crystal; symmetry; theory; result
monoclinic HfS₂Br₂; C2/m; rev-vdW-DF2; V/N 26.0 A^3/atom
tetragonal LiAgTlAlS₄; I4̄; r²SCAN; electron effective mass 0.35 m_0
monoclinic VSnSe₃Te; Pm; PBEsol+DMFT; "largest long-lived d-shell local moment in the paramagnetic state 1.246 μB; largest instantaneous d-electron local moment 2.130 μB; quasiparticle mass enhancement factor m*/mb 2.039"
trigonal ordered In₀.₅Ga₀.₅P₀.₂₅Sb₀.₇₅; P3m1; GGA-PBEsol; "elastic constant C44 20.45 GPa; ν_VRH 0.294; Vickers hardness HV from an empirical formula 3.535 GPa; longitudinal acoustic velocity (polycrystalline average) 3.847 km/s; transverse elastic wave velocity in the polycrystal 2.079 km/s; Debye characteristic temperature from elastic data 224.0 K"